DFT results

At the r²SCAN level, Mg3Zn2Ga [P4/mmm] shows a nearest neighbours (Mg–Zn) of 2.82 Å and a nearest neighbours (Mg–Ga) of 2.90 Å.

According to r²SCAN, ZrRuIrSn [I-4m2] has a nearest neighbours (Ru–Sn) of 2.82 Å, a nearest neighbours (Zr–Ir) of 2.82 Å and a nearest neighbours (Zr–Ru) of 2.82 Å.

At the r²SCAN+U level, RaSrCu3AmO7 [Pmm2] shows a nearest neighbours (Cu–O) of 1.85 Å, a nearest neighbours (Am–O) of 2.38 Å, a nearest neighbours (Sr–O) of 2.68 Å and a nearest neighbours (Ra–O) of 2.75 Å.

According to r²SCAN, AgIr2O6 [P-31m] has a nearest neighbours (Ir–O) of 1.95 Å and a nearest neighbours (Ag–O) of 2.33 Å.